First-principles data

LDA predicts that the (11-20) surface of δ-WN (P-6m2) (5.7 Å film) has a density of states within about 0.2 eV of the Fermi level of 0.356 states/eV per atom.

PBE predicts that the (110) surface of SrAg2 (Imma, orthorhombic) (film 10.3 angstroms in thickness) has a density of states within about 0.2 eV of the Fermi level of 0.463 states/eV per atom.

PBE predicts that a (0001)-oriented film of Ag (elemental silver) (approximately 12 Å thick, with Au on the outermost Ag sites) has a density of states within about 0.2 eV of the Fermi level of 0.295 states/eV per atom.

PBE+D3(BJ) gives a two-dimensional crystal of ZrSnSe2S2 (P2/m, monoclinic) (number of layers: 3) a density of states within about 0.2 eV of the Fermi level of 0.181 states/eV per atom.

revPBE gives the (110) surface of β-nickel monoaluminide (film 8.2 angstroms in thickness) a density of states within about 0.2 eV of the Fermi level of 0.506 states/eV per atom.

PBEsol predicts that the (001) surface of Ni3Sn2Sb2 (C2/m, monoclinic) (film 15.1 angstroms in thickness) has a density of states within about 0.2 eV of the Fermi level of 0.445 states/eV per atom.

PBEsol predicts that the (100) surface of RuCoAl (I4mm, tetragonal) (film 7.1 angstroms in thickness) (remark: doubtful) has a density of states within about 0.2 eV of the Fermi level of 1.016 states/eV per atom.

PBEsol gives the (100) surface of Ag2NiSn (P4/nmm) (8.4 Å film) a density of states within about 0.2 eV of the Fermi level of 0.444 states/eV per atom.

PBE predicts that Zn2Al5 (C2/m, monoclinic) has a density of states within about 0.2 eV of the Fermi level of 0.378 states/eV per atom.

r2SCAN+rVV10 gives a sheet of NbSSe (R3m) (2 layers) a density of states within about 0.2 eV of the Fermi level of 0.901 states/eV per atom.

r2SCAN predicts that the (11-20) surface of Si3C (R3m, rhombohedral) (film 16.5 angstroms in thickness) has a density of states within about 0.2 eV of the Fermi level of 0.177 states/eV per atom.

rev-vdW-DF2 predicts that the (11-20) surface of InBNSb (P3m1, trigonal) (film 5.4 angstroms in thickness) has a density of states within about 0.2 eV of the Fermi level of 0.275 states/eV per atom.

PBEsol gives HfTaC2 (R-3m) a density of states within about 0.2 eV of the Fermi level of 0.280 states/eV per atom and a mean Fermi velocity of 7.472 10⁵ m/s.

PBE+D2 predicts that a two-dimensional crystal of 1T-titanium diselenide (1L) has a density of states within about 0.2 eV of the Fermi level of 0.288 states/eV per atom.

PBE predicts that the (001) surface of W (tungsten) (Pm-3n, cubic) (film 8.2 angstroms in thickness) has a density of states within about 0.2 eV of the Fermi level of 0.810 states/eV per atom.

r2SCAN gives a (010)-oriented film of TiIrSi2 (around 9 Å in thickness, indices relative to the ordered structure's axes) a density of states within about 0.2 eV of the Fermi level of 0.619 states/eV per atom.

PBEsol predicts that zinc-blende tantalum monocarbide has a density of states within about 0.2 eV of the Fermi level of 0.363 states/eV per atom and a mean Fermi velocity of 6.908 10⁵ m/s.

vdW-DF-C09 gives the (001) surface of B20 nickel monosilicide (P2_13, cubic) (film 6.7 angstroms in thickness) a density of states within about 0.2 eV of the Fermi level of 0.376 states/eV per atom.

PBE predicts that rock-salt InAs (Fm-3m) has a density of states within about 0.2 eV of the Fermi level of 0.610 states/eV per atom and a mean Fermi velocity of 7.872 10⁵ m/s.

PBE predicts that the (110) surface of Li2LuIn (Fm-3m, cubic) (film 4.8 angstroms in thickness) (remark: doubtful) has a density of states within about 0.2 eV of the Fermi level of 0.482 states/eV per atom.

PBEsol gives the (11-20) surface of WSiC2 (P3m1, trigonal) (film 7.7 angstroms in thickness) a density of states within about 0.2 eV of the Fermi level of 0.349 states/eV per atom.

LDA gives Ge (germanium) (remark: doubtful) a density of states within about 0.2 eV of the Fermi level of 0.016 states/eV per atom.

PBEsol predicts that the (100) surface of AuCuSn2 (Pnnm, orthorhombic) (film 10.5 angstroms in thickness) (remark: doubtful) has a density of states within about 0.2 eV of the Fermi level of 0.419 states/eV per atom.

PBEsol gives the (100) surface of Ru3Pt (Imm2, orthorhombic) (film 6.8 angstroms in thickness) a density of states within about 0.2 eV of the Fermi level of 1.324 states/eV per atom.